orthorhombic Zn3STe2 (Imm2)
functional: r2SCAN
volume per atom: 25.3 Å3/atom

orthorhombic MgZnGeO4 (Imma)
functional: r2SCAN
relative permittivity ε_r (electronic contribution, averaged over directions): 3.586
long-wavelength index of refraction (isotropic average): 1.894

Hg3Te2I2 (I213)
functional: WC
remark: doubtful: it includes the strain energy of another functional's geometry
formation energy from the elements: -0.31 eV per atom

monoclinic Ge3SSe2 (C2/m)
functional: PBEsol
formation energy from the elements: -0.25 eV per atom

rhombohedral MgCd3SeS3 (R3m)
functional: r²SCAN+D3(BJ)-ATM
ε_s: 8.3

cubic Ca2AlTaO6 (Fm-3m)
functional: PBEsol
Poisson's ratio (Voigt–Reuss–Hill average): 0.257
aggregate compressional wave velocity V_P: 7.710 km/s
shear sound speed (polycrystalline): 4.409 km/s
Debye temperature from elastic constants: 650.7 K

monoclinic Mg2BN2Cl (C2/c)
functional: PBEsol
formation energy from the elements: -1.21 eV per atom

monoclinic MgCdCuInSe4 (Cm)
functional: r2SCAN
maximum zone-centre vibrational frequency of the computational cell: 307.8 cm-1
enthalpy of mixing ΔH_mix from the Cm end members Mg2CuInSe4 and Cd2CuInSe4: 0.119 meV per atom

Ca2Cu3 (P-3m1)
functional: HSE06
volume per atom: 24.5 Å3/atom

Ba3SrTaNbO9 (P3m1)
functional: HSE06
volume per atom: 15.6 Å3/atom

monoclinic CdMg3S2Te2 (Pm), -1.5% isotropic strain within the (001) plane
functional: r2SCAN
volume per atom: 27.9 Å3/atom

rhombohedral Ir3PtRh4 (R-3m)
functional: MACE-MPA-0 (machine-learned potential)
formation energy from the elements: 0.01 eV per atom